We ran DFT (PBE) on a freestanding sheet of antimony trisulfide and found that its ionization potential is 5.5 eV.
When a neutral Co vacancy in RuCo3Si4 (R3) (32-atom cell, from the pure elements) is calculated with DFT (PBEsol), the ΔEf is 1.3 eV.
We ran DFT (PBE) on an Ir atom occupying a Co lattice site (site 1 of 3) in RuCo5Al6 (P4/mmm) (1 of 10 replaced) and found that its energy of substitution is -0.7 eV.
We ran WC on the (010) face of SnGe5 (Imm2) (d_slab = 12.4 Å, hydrogen termination) (remark: doubtful: it includes the strain energy of another functional's geometry) and found that its surface energy referenced to the bulk and molecular H2 is 0.269 J/m2.